crystal & symmetry & case & method & remark & result \\
\hline
RhSi & Pnma & randomly distributed Rh vacancies, 12.0 per 100 lattice sites, or 24% of the Rh sites & PBEsol & - & density 6.89 g/cm³; volume change from the perfect crystal with as many sites (uncertain by 0.5 points or more) -5.2 % \\
Zn self-adatom on Zn(0001) & - & - & r2SCAN+rVV10 & this method missed its lab check on metal adatoms & adsorption energy from the free atom (negative if bound) -0.494 eV \\
monoclinic HfO$_2$ & - & Ru substituting for Hf, net spin 1 μB at charge -3 and 0 μB at charge -4, in a metastable form at charge -3 & HSE06 & one charge is never the lowest (negative U); a lower electronic state was found; the carrier changes its orbital on the way; one vibration describes it poorly; such barriers missed their lab check, and real ones can be far lower & classical capture barrier from the configuration-coordinate curves (electron capture at charge -3) 0.25 eV; Marcus capture barrier (electron capture at charge -3) 0.09 eV \\
hydroxylated (001) surface of anatase TiO$_2$ with 4.7 terminal OH groups per nm² & - & C atom (in C6H6N; bonded to H and 2 C; one of 5 alike) of the adsorbed product of the step OH* + aniline → NHPh* + H2O, coverage 0.78 per nm² & PBEsol ΔSCF on r2SCAN+rVV10 geometries & not checked against measurements; the real surface's full reconstruction is left out; the product may have lower forms & core-level C 1s binding-energy shift (relative to C bonded to H and 2 C in gaseous aniline, 1.39 and 1.40 Å from its heavy neighbours) -0.64 eV \\
wurtzite GaN & P63mc & Mg on Ga's site next to a vacancy of Ga, charge -1, spin 3/2, about C1 symmetry, nucleus: Ga with 4 N at 1.93 to 1.95 Å, 5.15 Å from the atom with the most spin & PBEsol on HSE06 geometries & - & net spin on the atom (in its Voronoi cell) 0.001 electrons \\
InGaZnO$_4$ in the amorphous phase & - & O atom (bonded to 2 In and 1 Ga; 2.99 Å from the defect) at interstitial H (charge -1; as H on metal; nearest metals Zn at 1.7 Å, In at 1.9 Å, Zn at 2.7 Å, In at 2.9 Å and Ga at 3.3 Å) & r²SCAN & such values missed their lab check; a learned potential made the glass; usually not the lowest form at this charge; includes a lasting rearrangement of the glass & quadrupole coupling C_Q of ¹⁷O 5.90 MHz; field-gradient asymmetry η 0.23 \\
clean Si(100)-p(2×2) with buckled dimers & - & one impact of a neutral 25 eV H atom, incident along the normal, aimed at a point 0.1 Å from the highest Si atom, on a line that passes 0.10 Å from Si at the top and 1.82 Å from Si 1.4 Å below the top, slab at 0 K & PBEsol on r2SCAN geometries & not checked against measurements; the pseudopotentials make the closest collision's repulsion too low; one trajectory, not a mean; too near zero to tell its sign & lasting energy change (of the relaxed slab and whatever left it, at rest, over the untouched slab and the free projectile) -0.12 eV \\
vacancy-compensated Al-doped Pca2₁ HfO$_2$, Al on 6.25% of cation sites and vacancies on 1.56% of O sites & - & (001) film at -2% biaxial strain, one quasi-random Hf30Al2O63 cell & r2SCAN+rVV10 & - & volume per cation site 31.93 Å³; mean polar displacement of the anions from their fluorite sites 0.259 Å; mean in-plane stress (positive if tensile) -9.6 GPa \\
loss of one H atom from adsorbed CH$_3$C(CH$_2$)OH to the Ni(111) surface, leaving CH$_2$C(CH$_2$)OH* and H* & - & - & r2SCAN+rVV10//rev-vdW-DF2 & not checked against measurements & reaction energy (each species adsorbed separately) -0.29 eV \\
amorphous phase of In-Ga-Zn-O with 2:1:1 cation stoichiometry & - & O atom (bonded to 2 In and 1 Ga; 2.94 Å from the defect) at an O vacancy holding two H (charge 0; as two H on metals; the missing O was bonded to 4 In; nearest metals In at 1.9 Å, In at 2.4 Å, In at 2.6 Å, In at 3.5 Å and In at 3.6 Å) & LAK on r2SCAN geometries & such values missed their lab check; a learned potential made the glass; includes a lasting rearrangement of the glass & quadrupole coupling C_Q of ¹⁷O 5.40 MHz \\
BF$_2$* on Mo(111) & - & - & rev-vdW-DF2 & - & net Bader charge on the adsorbate -0.61 e; work function change on adsorption (one adsorbate per 1.2 nm²) 0.12 eV; highest harmonic wavenumber of the adsorbate 988 cm-1 \\
La-substituted Al$_{0.83}$Sc$_{0.17}$N in the zinc blende structure, with a La cation site fraction of 12.5% & - & stress-free, one quasi-random Al34Sc8La6N48 cell & r2SCAN+rVV10 & - & effective coordination number of N 3.5; mean bond length of N 1.949 Å \\
Ru$_2$Si & Pnma & missing Si atom & r²SCAN & not checked against measurements; its lowest form is Ru vacancy plus Ru on Si's site & migration volume (along c) 0.8 Å³; Vineyard attempt frequency (along c) 820 THz; magnitude of the saddle's imaginary frequency (along c) 4.4 THz \\
P adatom layer on RhAl(110) terminated by both Al and Rh atoms & - & 1.01 nm² cell & optB88-vdW//rev-vdW-DF2 & not checked against measurements & mean formation energy per adsorbate (13.8 per nm², against PH3(g) and H2(g)) -0.59 eV; mean formation energy per adsorbate (14.8 per nm², against PH3(g) and H2(g)) -0.54 eV; mean formation energy per adsorbate (15.8 per nm², against PH3(g) and H2(g)) -0.45 eV \\
gas-phase ion-pair dissociation e⁻ + InBr$_2$ → InBr⁺ + Br⁻ + e⁻ & - & - & PBE0-D3(BJ)//ωB97X-D3(BJ) & not checked against measurements & thermochemical threshold energy at 0 K 7.42 eV \\
CHC(O)CO* on Cu(111) & - & - & rev-vdW-DF2 & - & net Bader charge on the adsorbate -0.67 e; work function change on adsorption (one adsorbate per 0.9 nm²) 0.83 eV; highest harmonic wavenumber of the adsorbate 2842 cm-1 \\
PRuSc & P$\bar{6}$2m & r2SCAN structure & r²SCAN & - & ballistic conductance per area (across the (0001) plane) 0.811 ×10¹⁵ S/m²; ballistic conductance per area (across the (10-10) plane) 0.139 ×10¹⁵ S/m²; ballistic conductance per area (across the (11-20) plane) 0.138 ×10¹⁵ S/m²; ballistic conductance per area (across the (10-11) plane) 0.688 ×10¹⁵ S/m² \\
*C$_6$H$_6$ + *O → *cyclo[CCHCHCHCHCH] + *OH on the (10$\bar{1}$5) facet of Ru & - & - & harmonic transition-state theory on optB88-vdW//rev-vdW-DF2 & the same calculation in rev-vdW-DF2 missed its lab check on barriers & log10 of the forward rate constant in s⁻¹ (200 °C, per site at unit coverages) -2.1; log10 of the forward rate constant in s⁻¹ (300 °C, per site at unit coverages) 0.5; log10 of the forward rate constant in s⁻¹ (400 °C, per site at unit coverages) 2.3; log10 of the backward rate constant in s⁻¹ (300 °C, per site at unit coverages) 2.4 \\
wurtzite-type AlN with erbium substituted on 16.7% of the cation sites & - & stress-free, one quasi-random Al40Er8N48 cell & LDA & the same calculation in r2SCAN+rVV10 missed its lab check & optical permittivity perpendicular to c 5.04; optical permittivity along c 5.21 \\
Al$_7$GaN$_8$ & Cm & Ti substituting for Al, an ordered alloy, on the 4b site with 4 N neighbours at a mean 1.89 Å & r²SCAN & - & Bader charge of the Ti atom (defect charge +1) 2.06 e; Bader charge of the Ti atom (defect charge 0) 1.79 e; Bader charge of the Ti atom (defect charge -1) 1.45 e \\
a-SiO$_2$ (4.1 OH/nm²) & - & N atom (in a molecule with no bond to the surface; bonded to 3 C; accepting an H bond from O) of intact adsorbed NEt3, coverage 0.69 per nm² & r2SCAN on r2SCAN+rVV10 geometries & one small patch, and a learned potential made the glass; the surface is metastable, as it has a lower form; at best metastable, as a reacted form is lower & Bader charge of N (ground state) -1.15 e; Bader charge of N (with the core hole, counting its charge) -1.14 e; adsorbate's gain of Bader electrons with the core hole (which overstates the charge transfer) 0.11 \\
free-standing (01-11) film of 8 cation layers cut from hexagonal (P-3m1) La2O3 & - & indexed on a 3.9 × 3.9 × 6.1 Å cell, bare & r2SCAN+rVV10 & not checked against measurements & surface energy (mean of both faces) 0.9 J/m²; energy relative to the bulk hexagonal (P-3m1) phase 198.9 meV per cation; magnitude of the difference between its faces' vacuum levels 0.00 eV \\
CoSi$_2$ & Fm$\bar{3}$m & Pt interstitial migration & r²SCAN & not checked against measurements & migration barrier (in all three dimensions) 3.17 eV; solution energy at the highest saddle (against bulk Pt) 2.59 eV \\
OZn & - & missing Zn atom, net spin 1 μB at charge -1 and 0 μB at charge -2 & DD-r2SCAN + one-dimensional multiphonon theory with HSE06 coupling & the carrier changes its orbital on the way; such values missed their lab check badly, and real capture can be far faster & direct multiphonon capture cross-section at 300 K (electron capture at charge -1) 1.5e-19 cm² \\